compound  system  method  remark  ligand-uptake reaction energy [eV]
amorphous HfOF2  reaction Hf* + F* + HCl(g) → HfCl* + HF(g) at a top Hf atom (originally bonded to 6 F), 1.39 nm² cell  RPBE//r2SCAN+rVV10  not checked against measurements; one site of one small amorphous model  0.30
β-ZrF4(-111)  reaction Zr* + F* + Al(CH3)3(g) → Zr(CH3)* + AlF(CH3)2(g) at a top Zr atom (originally bonded to 6 F), 1.80 nm² cell  ωB97M-V//r2SCAN+rVV10  not checked against measurements  0.33
bare bixbyite In2O3(111)  reaction InCl3* + pyridine(g) → InCl3(py)* (py = pyridine) at a top In atom (originally bonded to 5 O), 1.78 nm² cell  rev-vdW-DF2//r2SCAN+rVV10  not checked against measurements; a state may be metastable; the last uptake includes an O atom's return to its site  -1.02
HfF4(100)  reaction Hf(CH3COO)* + F* + CH3COOH(g) → Hf(CH3COO)2* + HF(g) at a top Hf atom (originally bonded to 6 F), 1.52 nm² cell  r2SCAN+rVV10  not checked against measurements  -0.53
fluorinated α-Al2O3(0001), with 10.2 F per nm²  reaction AlCl2* + F* + HCl(g) → AlCl3* + HF(g) at a top Al atom (originally bonded to 3 F and 3 O), in a rebuilt form of the surface, 1.37 nm² cell  ωB97M-V//r2SCAN+rVV10  not checked against measurements; a state may be metastable; the starting site has a lower form; the surface has many rebuilt forms, and lower ones may exist  0.56
YF3(010)  reaction Y* + F* + Hhfac(g) → Y(hfac)* + HF(g) at a top Y atom (originally bonded to 8 F), 1.66 nm² cell  ωB97M-V//r2SCAN+rVV10  not checked against measurements  -0.35
(100)-oriented β-ZrF4 surface  reaction ZrCl* + F* + HCl(g) → ZrCl2* + HF(g) at a top Zr atom (originally bonded to 6 F), 1.54 nm² cell  ωB97M-V//r2SCAN+rVV10  not checked against measurements  0.32
bare rutile TiO2(110)  reaction Ti(hfac)2* + Hhfac(g) → Ti(hfac)3* + H* (on O) at a top Ti atom (originally bonded to 5 O), 1.15 nm² cell  ωB97M-V//r2SCAN+rVV10  not checked against measurements; a state may be metastable; crowded by its periodic images; sensitive to the slab's thickness  -0.73